DFT results

r2SCAN+rVV10 shifted to the HSE06 gap predicts that CsK₂AgS₂ [Pnnm] has a zero-frequency electronic refractive index of 1.95, an optical dielectric constant of 3.80, a real part of the complex refractive index at 589 nm of 2.03, a Δn(λ → ∞) of 0.155, a birefringence Δn at 589 nm of 0.187 and an Abbe number (νd) of 15.

HSE predicts that Ba2InBiSb [P21/m] has a calculated band gap with SOC of 0.00 eV.

r2SCAN+rVV10 shifted to the HSE06 gap gives NpS₂Br₂ [C2/m] a zero-frequency electronic refractive index of 2.24, an optical dielectric constant of 5.02, a real part of the complex refractive index at 589 nm of 2.66, a Δn(λ → ∞) of 0.200, a birefringence Δn at 589 nm of 0.645 and a photon energy at which the direct absorption coefficient reaches 1 μm⁻¹ of 2.11 eV.

r²SCAN gives PtZnIn₄ [P4/mmm] a heat of formation of -0.32 eV per atom.